With DFT (PBEsol), we obtain for MgHfN2 (I4_1/amd) a lowest optical phonon frequency at Γ (imaginary shown as negative) of 134.1 cm-1.
Calculations on NbTaC (P2_1/m) with r2SCAN+SOC yield a near-Fermi-level density of states (DOS, window half-width ≈ 0.2 eV) of 0.243 states/eV per atom.
Calculations on Ni4GeSi (P4mm) with HSE06 hybrid DFT yield a calculated band-gap energy of 0.00 eV.
With DFT (PBEsol), we obtain for rock-salt lanthanum monoxide (Fm-3m) (+3% isotropic strain within the (001) plane) a cell volume per atom of 17.3 Å³/atom.